crystal  symmetry  case  functional  remark  result
ordered Zr0.5Hf0.5O2  P-4m2, tetragonal  -  PW91  -  softest optical mode frequency at q = 0 (negative if unstable) 79.66 cm⁻¹
Sn2PbP2  P-4m2, tetragonal  -  PET-MAD-S 1.6 (machine-learned potential)  -  softest optical mode frequency at q = 0 (negative if unstable) -57.84 cm⁻¹
ordered PbS0.5Se0.5  P4/mmm, tetragonal  ε_[001] = +1%, uniaxial  PBEsol  -  softest optical mode frequency at q = 0 (negative if unstable) -27.43 cm⁻¹
SiSSe  P3m1, trigonal  -  PBE+D3(BJ)  -  softest optical mode frequency at q = 0 (negative if unstable) 178.0 cm⁻¹; relative permittivity εr (electronic contribution, averaged over directions) 8.597; direction-averaged n(0) 2.932
ScBiMn2O6  R3, rhombohedral  -  PET-OMat-S (machine-learned potential)  -  softest optical mode frequency at q = 0 (negative if unstable) 121.2 cm⁻¹
NbV3C2N2  Pmm2, orthorhombic  -  PET-MAD-S 1.6 (machine-learned potential)  -  softest optical mode frequency at q = 0 (negative if unstable) 228.9 cm⁻¹
Cd2ZnS2Se  I-4m2, tetragonal  -  r²SCAN  -  softest optical mode frequency at q = 0 (negative if unstable) 41.96 cm⁻¹
wurtzite ZnTe  P63mc  -3% uniaxial strain along [0001], other dimensions held  PBE  -  softest optical mode frequency at q = 0 (negative if unstable) 40.33 cm⁻¹
GaBP2  P3m1  -1.6% biaxial strain in the (0001) plane  PBEsol  -  softest optical mode frequency at q = 0 (negative if unstable) 113.3 cm⁻¹
YSc3Al3N7  I4mm, tetragonal  -  MACE-MPA-0 (machine-learned potential)  -  softest optical mode frequency at q = 0 (negative if unstable) -251.7 cm⁻¹
ordered Ta0.5Nb0.5N  Imm2, orthorhombic  -  PBE  -  softest optical mode frequency at q = 0 (negative if unstable) 190.2 cm⁻¹
Mo4S3O5  -  2D sheet  PET-OMat-S (machine-learned potential)  -  softest optical mode frequency at q = 0 (negative if unstable) 170.5 cm⁻¹
GeSi3  P3m1  -2% biaxial strain in the (10-10) plane  Tersoff (force field)  -  softest optical mode frequency at q = 0 (negative if unstable) 138.4 cm⁻¹
W2MoSi6  C222, orthorhombic  -1.5% strain along the [001] axis, no transverse cell relaxation  PBEsol  -  softest optical mode frequency at q = 0 (negative if unstable) 159.0 cm⁻¹
CSi13  R3, rhombohedral  -  GFN1-xTB (tight binding)  -  softest optical mode frequency at q = 0 (negative if unstable) 139.6 cm⁻¹
PbHgTe2  R-3m  -  PBE  -  softest optical mode frequency at q = 0 (negative if unstable) 35.06 cm⁻¹
V4CN3  Cmmm, orthorhombic  -  MACE-MPA-0 (machine-learned potential)  -  softest optical mode frequency at q = 0 (negative if unstable) 21.46 cm⁻¹
Sc2InGaSe6  P-3m1, trigonal  -  PBE  -  softest optical mode frequency at q = 0 (negative if unstable) 26.72 cm⁻¹
LaLuAl2O6  R32, rhombohedral  -  SevenNet-l3i5+D3(BJ) (machine-learned potential)  -  softest optical mode frequency at q = 0 (negative if unstable) -123.3 cm⁻¹
barium titanate  Amm2, orthorhombic  -  PBEsol  doubtful  softest optical mode frequency at q = 0 (negative if unstable) -78.67 cm⁻¹
NiCuAl2  P4/mmm, tetragonal  -4.5% biaxial strain in (110), no Poisson relaxation  PBE  -  softest optical mode frequency at q = 0 (negative if unstable) 158.0 cm⁻¹
InScAsCl  R3m, rhombohedral  pressure: 8 GPa  r²SCAN+rVV10  -  softest optical mode frequency at q = 0 (negative if unstable) 35.48 cm⁻¹
MnNi2  P-3m1, trigonal  -  PET-OMat-S (machine-learned potential)  -  softest optical mode frequency at q = 0 (negative if unstable) 115.0 cm⁻¹
indium monosulfide  -  2D sheet, in-plane εxx = εyy = +1.5%  revPBE+D3(BJ)  -  softest optical mode frequency at q = 0 (negative if unstable) 45.31 cm⁻¹